Formula & Symmetry & System & Functional & Remark & Result & experiment \\
\hline
YWF6 & Fm-3m & - & SevenNet-0 (machine-learned potential) & - & bulk modulus K 85 GPa & - \\
Bi1 In1 S3 & P2$_1$/m, #11 & - & LDA & doubtful: it includes the strain energy of another functional's geometry & E$_{form}$ -0.5 eV per atom & - \\
As2 Cd1 Si1 & P$\bar{4}$m2, #115 & - & HSE06 & doubtful & theoretical band gap 0.3 eV & As2 Cd1 Si1 (chalcopyrite, I-42d): band gap 1.6 eV (298 K) \\
K1 Lu1 O2 & R3m, #160 & - & mBJ & - & theoretical band gap 5.9 eV & - \\
Cu3 La6 Ni1 & Amm2, #38 & uniaxially strained by +0.5% along [010] & PET-OMAD-S (machine-learned potential) & - & lowest optical-branch frequency at the BZ center (negative for an imaginary mode) -33.36 cm-1 & - \\
wurtzite AlP & P6$_3$mc, #186 & at 1 GPa & HSE06 & - & theoretical E$_g$ (direct) 3.345 eV & AlP (cubic, F-43m) at ambient pressure: smallest direct gap 3.6 eV (4.2 K, at Γ point) \\
B4 Lu1 Y3 & Cm, #8 & - & r2SCAN & - & E$_{form}$ -0.5 eV per atom & - \\
Be1 Cd2 O3 & Imm2, #44 & -2.4% (001) biaxial strain & MS1 & - & strain energy E$_s$ 5.614 meV/atom; average in-plane stress (tensile positive) -2.951 GPa & - \\
MnPd2Cu & Fm-3m & - & r2SCAN & - & electronic density of states near the Fermi level (within about 0.2 eV) 0.204 states/eV per atom; Fermi velocity averaged over the Fermi surface 8.634 10⁵ m/s; spin polarization around the Fermi energy -5.42 %; largest atomic spin magnetic moment 4.219 μB & - \\
ordered Ta$_{0.75}$Nb$_{0.25}$Al & Pm, #6 & - & HSE12+SOC & - & mean atomic volume 17 Å³ per atom & - \\
MnP-type VS & - & - & HISS & - & electronic density of states near the Fermi level (within about 0.2 eV) 0.341 states/eV per atom & - \\
ordered Sn$_{0.5}$Ge$_{0.5}$O & P4mm, #99 & -4.5% biaxial strain in (001), no Poisson relaxation & r2SCAN+rVV10 & without LO-TO splitting & highest-frequency Γ mode without LO–TO splitting 588 cm-1 & - \\
Ge1 Pt1 W1 & P4/nmm, #129 & - & PET-OMat-S (machine-learned potential) & - & isotropic shear modulus μ (Hill approximation) 35.77 GPa; Hill-averaged Young's modulus 95.97 GPa; elastic stiffness c11 288.6 GPa; elastic stiffness c12 68.73 GPa; elastic stiffness c13 64.47 GPa; elastic stiffness c33 88.00 GPa & - \\
ordered In$_{0.5}$Al$_{0.5}$Se & Pnma, #62 & - & LDA & - & mean atomic volume 25 Å³ per atom & - \\
Au1 Cr1 O2 & R$\bar{3}$m, #166 & constrained to the AuNiO$_2$ lattice & BEEF-vdW & - & largest atomic spin magnetic moment 2.840 μB & - \\
Sn3Pb6Si & R3m & - & PET-OMat-S (machine-learned potential) & - & E$_{form}$ 0.3 eV per atom & - \\